Computed values

[PBEsol ΔSCF on r2SCAN geometries] wurtzite AlN (P63mc), Ca on Al's site next to O on N's site, charge 0, atom: Ca with 4 N at 2.18 to 2.92 Å and 1 O at 2.21 Å, part of the defect (remark: such values missed their lab check, which had only other elements): core-level Ca 2p binding-energy shift (relative to Ca on Al's site at charge -1) = 1.05 eV
[PBEsol at r2SCAN's lattice] gallium arsenide, complex of a zinc atom occupying a gallium lattice site and an oxygen atom occupying an arsenic lattice site (ZnGa–OAs), charge 0, C3v symmetry, local vibrational mode: the highest of 2, 2-fold degenerate: harmonic wavenumber (64-site cell, one k-point) = 385 cm-1
[r2SCAN with half a core hole] amorphous oxide of In and Zn in the atomic ratio 5:1, O atom (neighbours Zn at 2.00 Å (which has 4 O), In at 2.06 Å (4 O), In at 2.18 Å (6 O), In at 2.33 Å (6 O); 3.22 Å from the defect) at an O vacancy (charge 0; the missing O was bonded to 3 In and 1 Zn; nearest metals In at 1.8 Å, Zn at 2.4 Å, In at 2.6 Å, In at 2.7 Å and In at 3.0 Å), 1 eV broadening applied, energy calibrant: measured ZnO peak (remark: not checked against measurements; a learned potential made the glass; it may ionize in a larger cell): peak cross-section of the O K-edge absorption (1st of 4 peaks) = 0.98 Mb, peak cross-section of the O K-edge absorption (2nd of 4 peaks) = 0.84 Mb, peak cross-section of the O K-edge absorption (3rd of 4 peaks) = 0.56 Mb, peak cross-section of the O K-edge absorption (4th of 4 peaks) = 0.47 Mb
[r2SCAN-D4/SMD//B3LYP-D4] hydrolytic cleavage of the silicon–germanium bond of the SiGe model compound Si(GeH₃)(OH)₂-GeH₃ by H2O in an aqueous medium, microsolvated with 1 extra H2O, in neat H2O, adduct-free direct route (remark: this method missed its lab check; the change with temperature is unreliable; ωB97M-V's barriers for Ge and SiGe are far above those from measured etch rates): log10 of the Eyring rate per bond in s⁻¹ (80 °C, in pure water) = 0.0, log10 of the Eyring rate per bond in s⁻¹ (160 °C, in pure water) = 1.1
[r2SCAN+rVV10] yttrium substituting for tungsten next to one hydrogen adatom in free-standing monolayer 2H-WS₂ (remark: the same atoms are lower as another defect; such values missed their lab check): transition level above valence band (-1/-2) = 1.93 eV, transition level below conduction band (-1/-2) = 0.04 eV, transition level relative to the vacuum level (-1/-2) = -4.02 eV
[ωB97M-V//ωB97X-D3(BJ)] gaseous MoCl5(py), name: pentachloro(pyridine)molybdenum: Mo 4d share of the orbital emptied by vertical ionization = 61 %, Cl 3p share of the orbital emptied by vertical ionization = 36 %, root-mean-square radius of the orbital emptied by vertical ionization = 1.7 Å
[harmonic transition-state theory on optB88-vdW//rev-vdW-DF2] fragmentation of adsorbed SiH₃CH₃ into CH₃ and SiH₃ adspecies on Si-terminated Mo₅Si₃(110) (remark: the same calculation in rev-vdW-DF2 missed its lab check on barriers; it probably has a faster way to split): log10 of the forward rate constant in s⁻¹ (200 °C) = -6.7, log10 of the forward rate constant in s⁻¹ (300 °C) = -3.4, log10 of the forward rate constant in s⁻¹ (400 °C) = -1.0, log10 of the backward rate constant in s⁻¹ (300 °C, per site at unit coverages) = -5.0, log10 of the reaction probability per collision from the gas (300 °C) = -10.1
[r2SCAN+rVV10//rev-vdW-DF2] reaction SiH₂I₂* → SiH₂I* + I* on Si-terminated TaSi₂(101̄2) precovered with 7.9 CH₃ per nm², cell cross-section 1.53 nm^2 (remark: the same calculation in rev-vdW-DF2 missed its lab check on clean surfaces' barriers; the layer has a lower arrangement that the search missed; the surface itself rearranges; a lower path, on which other bonds change too, may exist; the barrier may be too low, as DFT didn't follow the whole path): energy of the transition state relative to the gas-phase reactant = 1.69 eV
[r2SCAN+rVV10] bulk solid CoF₂ (P42/mnm), etch reaction CoF2(s) + Hhfac(g) → CoF(hfac)(g) + HF(g): overall reaction energy per atom removed = 2.38 eV
[PBEsol] H/Si(110) (H-capped everywhere but the reacting site), band of the Si-H stretch of SiH bonded to three Si (2 modes per cell) beside the reacting site before the step SiH2Cl2(g) → SiH2Cl* + Cl* (at two bonded surface atoms (bare Si and bare Si)), supercell cross-section 1.3 nm²: harmonic wavenumber (intensity-weighted mean) = 2082 cm-1
[r2SCAN+rVV10 on r2SCAN geometries] copper (Fm3̄m), cleavage along a (100) plane doped with Cd at Cu sites, 3.92 Cd atoms/nm² (1 per 4 primitive surface cells), charge-neutral supercell, cleaved between atomic layers 1.79 Å apart (remark: not checked against measurements): change in the rigid work of separation per Cd atom (from the pure crystal's) = -0.76 eV, peak traction (in rigid separation, estimated at r2SCAN's peak opening) = 22.1 GPa, relative change in the peak traction (from the pure crystal's, estimated at r2SCAN's peak opening) = -12.5 %
[r2SCAN on HSE06 geometries] wurtzite GaN (P63mc), F on N's site next to F on N's site, charge +1, spin 1/2, about C1 symmetry, nucleus: Ga with 3 N at 1.93 to 1.96 Å, 3.09 Å from the atom with the most spin (remark: this charge is never the stable one): quadrupole coupling eQVzz/h of ⁶⁹Ga = 46.6 MHz, net spin on the atom (in its Voronoi cell) = 0.132 electrons
[r2SCAN] V_O–N complex near the a-HfO₂/a-SiO₂ interface, 1.2 Å deep in a-HfO₂, measured from interface 1 (remark: one site in one model; includes a wider rearrangement of the stack; not checked against measurements): binding energy (positive if bound) relative to a free N atom (charge +1 before and after) = 4.23 eV
[ωB97X-D3(BJ)] gas-phase oxidative addition Ru(CH3)Cp(CO) + CH3CH2I → Ru(C2H5)(CH3)CpI(CO): Hirshfeld charge on the Ru in the first reactant = 0.32 e, C-I distance (reacting bond in the second reactant) = 2.13 Å, C-I Mayer bond order (reacting bond in the second reactant) = 1.03, Hirshfeld charge on the C at the reaction site in the second reactant = -0.08 e
[DD-RSH-CAM] rhombohedral LaAlO3 (R-3c), Ge on Al's site: distance from the Ge atom to its nearest neighbour, O (charge +1) = 1.88 Å, displacement of the Ge atom from the lattice site (charge +1) = 0.00 Å, distance from the Ge atom to its nearest neighbour, O (charge -1) = 2.10 Å, displacement of the Ge atom from the lattice site (charge -1) = 0.01 Å
[LAK on r2SCAN geometries] cubic BN (F-43m) doped with Ge on 1.56% of the B sites (1.3×10²¹ cm⁻³), periodic dopants in the neutral charge state, lattice vectors of the r2SCAN-relaxed undoped host, spin-orbit effects omitted (remark: not checked against measurements): Fermi level above the conduction band edge = 0.461 eV